Computed values

CsCl-type VFe, -1% isotropic strain within the (001) plane | PET-OMat-S (machine-learned potential) | strain energy per atom: 1.016 meV/atom | mean in-plane stress (negative in compression): -1.484 GPa
HfSi2O6 (space group C222, #21), sheared by +1.5% between the [001] and [100] axes | PET-OMat-S (machine-learned potential) | strain energy per atom: -0.019 meV/atom | shear component of the stress tensor: 0.110 GPa
C, atomically thin sheet, -2% in-plane uniaxial strain perpendicular to the shortest lattice vector | PET-OMAD-S (machine-learned potential) | strain energy per atom: 11.16 meV/atom | uniaxial stress (tension positive): -6.885 N/m
Pb3Ti2SnO9 (space group P4mm, #99), -0.75% isotropic strain within the (001) plane | PBEsol | strain energy per atom: 0.262 meV/atom | mean in-plane stress (negative in compression): -0.543 GPa
1T-HfSe2 (space group P-3m1, #164), -1.5% isotropic strain within the (0001) plane | rev-vdW-DF2 | strain energy per atom: 5.197 meV/atom | mean in-plane stress (negative in compression): -2.257 GPa
YAlO3 (space group R32, #155), +2.4% [1-100] uniaxial strain | PBEsol | strain energy per atom: 4.339 meV/atom | tension-positive uniaxial stress: 5.072 GPa
Ti5Al2C3 (space group R-3m), +1% uniaxial strain along [0001], other dimensions held | PET-MAD-S 1.6 (machine-learned potential) | strain energy per atom: 1.185 meV/atom | tension-positive uniaxial stress: 2.865 GPa
ScCu2InO4 (space group P-3m1), +2% uniaxial strain along [1-100] | MACE-MPA-0+D3(BJ) (machine-learned potential) | strain energy per atom: 2.407 meV/atom | tension-positive uniaxial stress: 2.853 GPa
ordered Ge0.75Si0.25O2 (space group Cmmm, #65), +1.5% biaxial (001) strain at constant perpendicular cell length | PET-OMAD-S (machine-learned potential) | strain energy per atom: 5.737 meV/atom | mean in-plane stress (negative in compression): 6.499 GPa
Ga2AlP3 (space group I-4m2), -1.6% biaxial strain in the (001) plane | PBE | strain energy per atom: 4.718 meV/atom | mean in-plane stress (negative in compression): -2.224 GPa
ordered Mg0.75Zn0.25O (space group P-43m, #215), -1.5% biaxial (001) strain at constant perpendicular cell length | PET-OMat-S (machine-learned potential) | strain energy per atom: 4.436 meV/atom | mean in-plane stress (negative in compression): -3.987 GPa
WMoN2 (space group Pnnm), -0.8% biaxial strain in the (001) plane | PET-OMat-S (machine-learned potential) | strain energy per atom: 2.833 meV/atom | mean in-plane stress (negative in compression): -5.591 GPa
Fe3Co2 (space group Fmmm, #69), +2% isotropic strain within the (100) plane | MACE-MPA-0 (machine-learned potential) | strain energy per atom: 5.510 meV/atom | mean in-plane stress (negative in compression): 3.881 GPa
cubic LaAlO3 (space group Pm-3m, #221), +2% isotropic strain within the (001) plane | PET-OMat-S (machine-learned potential) | strain energy per atom: 9.063 meV/atom | mean in-plane stress (negative in compression): 6.358 GPa
YSc2In2N5 (space group R-3m, #166), -0.5% isotropic strain within the (0001) plane | MACE-MPA-0 (machine-learned potential) | strain energy per atom: 0.778 meV/atom | mean in-plane stress (negative in compression): -1.981 GPa
berlinite (AlPO4), -2.4% biaxial (11-20) strain at constant perpendicular cell length | MACE-MPA-0 (machine-learned potential) | strain energy per atom: 3.632 meV/atom | mean in-plane stress (negative in compression): -1.802 GPa
In3GaO6 (space group R3), +1.5% biaxial strain in the (0001) plane, other dimensions held | PBEsol | strain energy per atom: 6.652 meV/atom | mean in-plane stress (negative in compression): 6.462 GPa
ordered InAs0.8Sb0.2 (space group I-4m2, #119), sheared by +1.5% between the [100] and [001] axes | GFN1-xTB (tight binding) | strain energy per atom: -6.276 meV/atom | shear component of the stress tensor: 0.091 GPa
CdInAlO4 (space group R3m, #160), +2% [11-20] uniaxial strain | SevenNet-0+D3(BJ) (machine-learned potential) | strain energy per atom: 1.676 meV/atom | tension-positive uniaxial stress: 2.133 GPa
Ge3Si3N8 (space group Pm), +0.75% biaxial strain in the (100) plane | PET-OMat-S (machine-learned potential) | strain energy per atom: 1.514 meV/atom | mean in-plane stress (negative in compression): 2.775 GPa
ordered Si0.5Sn0.5 (space group Pmma, #51), -1.5% isotropic strain within the (001) plane | PET-MAD-S 1.6 (machine-learned potential) | strain energy per atom: 3.732 meV/atom | mean in-plane stress (negative in compression): -1.490 GPa
SrTiO3 (space group Amm2, #38), +2% biaxial (010) strain at constant perpendicular cell length | rigid-ion Morse (force field) (remark: doubtful) | strain energy per atom: 11.70 meV/atom | mean in-plane stress (negative in compression): 7.391 GPa
Cd2SeSO8 (space group Amm2, #38), -1.6% isotropic strain within the (001) plane | CHGNet 0.3.0+D3(BJ) (machine-learned potential) | strain energy per atom: 2.314 meV/atom | mean in-plane stress (negative in compression): -1.647 GPa
SnSe (space group Cmcm, #63), -0.5% [100] uniaxial strain | vdW-DF-C09 | strain energy per atom: 0.128 meV/atom | tension-positive uniaxial stress: -0.316 GPa
YSc2InN4 (space group I-4m2, #119), +1.5% biaxial (001) strain at constant perpendicular cell length | optB88-vdW | strain energy per atom: 7.127 meV/atom | mean in-plane stress (negative in compression): 5.701 GPa
MgZn2O3 (space group P-3m1, #164), +4.5% biaxial (0001) strain at constant perpendicular cell length | PBE+D3(BJ) | strain energy per atom: 43.78 meV/atom | mean in-plane stress (negative in compression): 14.66 GPa
phenacite-type Ge3N4, -0.5% isotropic strain within the (0001) plane | PBE | strain energy per atom: 0.974 meV/atom | mean in-plane stress (negative in compression): -1.975 GPa | directionally averaged hole effective mass (harmonic mean): 1.663 m_0
InGa2AlP4 (space group P-4m2, #115), +1.5% [001] uniaxial strain | GFN1-xTB (tight binding) | strain energy per atom: 1.034 meV/atom | tension-positive uniaxial stress: 0.983 GPa
HfO2 (space group P42/nmc), +2% biaxial strain in the (001) plane | PBEsol | strain energy per atom: 16.03 meV/atom | mean in-plane stress (negative in compression): 11.41 GPa
matlockite-type SrFBr (space group P4/nmm, #129), sheared by +1.8% between the [001] and [110] axes | MACE-MPA-0 (machine-learned potential) (remark: doubtful: it relaxed to a cell whose proportions differ from the given one's by over 8%) | strain energy per atom: 0.474 meV/atom | shear component of the stress tensor: 0.361 GPa
Rb2PdTe2 (space group Immm), +3% biaxial strain in the (001) plane, other dimensions held | PET-OMat-S (machine-learned potential) | strain energy per atom: 11.85 meV/atom | mean in-plane stress (negative in compression): 1.622 GPa
In2Ga2AlSb5 (space group Imm2), +3% biaxial strain in the (001) plane, other dimensions held | PBE+D3(BJ) (remark: doubtful) | strain energy per atom: 17.36 meV/atom